Calculated properties

## Cr on S's site in free-standing monolayer 2H-WS2
DFT-HSE06 results
remark: such sites, shapes and spins missed their lab check
total spin magnetization for charge state +1: 5 μ_B
d_min(Cr–W) in charge state +1: 2.90 Å
QB(Cr) at q = +1: 0.75 e
d_min(Cr–W) in charge state 0: 2.73 Å
QB(Cr) at q = 0: 0.72 e
d_min(Cr–W) in charge state -1: 2.73 Å

## an O vacancy with added Cl near the interface of amorphous Al2O3 on amorphous InGaZnO4, 0.6 Å into the amorphous Al2O3 from interface 1
DFT-HSE06 results
remark: one site in one model
total spin magnetization in charge state +1: 0.00 μ_B
shortest bond length of the Cl atom, to Al, charge state +1: 2.391 Å
IAO atomic charge of Cl for the defect in charge state +1: -0.13 e

## C substituting for O together with added H near the amorphous SiO2/amorphous InGaZnO4 interface (structural model 2), z = 1.7 Å into amorphous SiO2, with z = 0 at interface 1
DFT-HSE06 results
remark: one site in one model; the passivant doesn't stay bonded at the defect; its depth differs with its charge
total spin magnetization in charge state +2: 1 μ_B
largest Hirshfeld-projected spin on any one atom, an C atom, charge state +2: 0.60 μ_B

## a-SiOₓ with x = 1.5 and one extra Zn atom, for q = +2, averaged over cells with only the lowest-energy site of each counted
DFT-r2SCAN results
remark: the glass is a bond-switching model
total magnetization: 0 μ_B